DFT results

At the r²SCAN+rVV10 level, palladium vanadium telluride (PdV2Te6) (space group C2/m, #12) shows a PDOS(E_F) of palladium 4d orbitals per eV per atom of Pd of 0.10, a PDOS(E_F) of vanadium 3d orbitals per eV per atom of V of 0.55, a PDOS(E_F) of tellurium 5s orbitals per eV per atom of Te of 0.004 and a PDOS(E_F) of tellurium 5p orbitals per eV per atom of Te of 0.19.
At the r²SCAN level, yttrium cobalt copper carbide (Y2CoCuC) (space group P4/mmm, #123) shows a PDOS(E_F) of yttrium 4d orbitals per eV per atom of Y of 0.48, a PDOS(E_F) of cobalt 3d orbitals per eV per atom of Co of 0.54, a PDOS(E_F) of copper 3d orbitals per eV per atom of Cu of 0.069 and a PDOS(E_F) of carbon 2p orbitals per eV per atom of C of 0.11.
According to r²SCAN, the Mn-Au-Zn compound MnAu6Zn5 (space group P2/m, #10) has a PDOS(E_F) of manganese 3d orbitals per eV per atom of Mn of 0.39, a PDOS(E_F) of gold 5d orbitals per eV per atom of Au of 0.060 and a PDOS(E_F) of zinc 3d orbitals per eV per atom of Zn of 0.005.
At the r²SCAN level, titanium tungsten carbide (Ti5WC6) (space group C2/m, #12) shows a PDOS(E_F) of titanium 3d orbitals per eV per atom of Ti of 0.36, a PDOS(E_F) of tungsten 5d orbitals per eV per atom of W of 0.63 and a PDOS(E_F) of carbon 2p orbitals per eV per atom of C of 0.15.
According to r²SCAN, scandium cobalt telluride (Sc6CoTe2) (space group P-62m, #189) has a PDOS(E_F) of scandium 3d orbitals per eV per atom of Sc of 0.81, a PDOS(E_F) of cobalt 3d orbitals per eV per atom of Co of 0.52, a PDOS(E_F) of tellurium 5s orbitals per eV per atom of Te of 0.003 and a PDOS(E_F) of tellurium 5p orbitals per eV per atom of Te of 0.040.
According to r²SCAN, the Ti-V-Rh compound Ti4VRh3 (space group I4/mmm, #139) has a PDOS(E_F) of titanium 3d orbitals per eV per atom of Ti of 0.28, a PDOS(E_F) of vanadium 3d orbitals per eV per atom of V of 0.75 and a PDOS(E_F) of rhodium 4d orbitals per eV per atom of Rh of 0.21.
According to r²SCAN, calcium nickel silicide (CaNiSi2) (space group Cmcm, #63) has a PDOS(E_F) of calcium 3d orbitals per eV per atom of Ca of 0.28, a PDOS(E_F) of nickel 3d orbitals per eV per atom of Ni of 0.45 and a PDOS(E_F) of silicon 3p orbitals per eV per atom of Si of 0.32.
According to r²SCAN, the Sc-Zr-Co compound Sc4ZrCo (space group P4/mmm, #123) has a PDOS(E_F) of scandium 3d orbitals per eV per atom of Sc of 0.89, a PDOS(E_F) of zirconium 4d orbitals per eV per atom of Zr of 1.10 and a PDOS(E_F) of cobalt 3d orbitals per eV per atom of Co of 0.17.
At the r²SCAN+rVV10 level, strontium zinc arsenide (Sr3Zn2As4) (space group C2/m, #12) shows a PDOS(E_F) of strontium 4d orbitals per eV per atom of Sr of 0.083, a PDOS(E_F) of zinc 3d orbitals per eV per atom of Zn of 0.004, a PDOS(E_F) of arsenic 4s orbitals per eV per atom of As of 0.010 and a PDOS(E_F) of arsenic 4p orbitals per eV per atom of As of 0.14.
According to r²SCAN, silver gold vanadium sulfide (Ag2AuV3S6) (space group P-62m, #189) has a PDOS(E_F) of silver 4d orbitals per eV per atom of Ag of 0.002, a PDOS(E_F) of gold 5d orbitals per eV per atom of Au of 0.005, a PDOS(E_F) of vanadium 3d orbitals per eV per atom of V of 0.20 and a PDOS(E_F) of sulfur 3p orbitals per eV per atom of S of 0.015.
According to r²SCAN, Fe6RhPt (space group P4/mmm) has a PDOS(E_F) of iron 3d orbitals per eV per atom of Fe of 0.43, a PDOS(E_F) of rhodium 4d orbitals per eV per atom of Rh of 0.23 and a PDOS(E_F) of platinum 5d orbitals per eV per atom of Pt of 0.23.
At the r²SCAN level, MoAlSi (space group Fdd2) shows a PDOS(E_F) of molybdenum 4d orbitals per eV per atom of Mo of 1.30, a PDOS(E_F) of aluminum 3p orbitals per eV per atom of Al of 0.12 and a PDOS(E_F) of silicon 3p orbitals per eV per atom of Si of 0.099.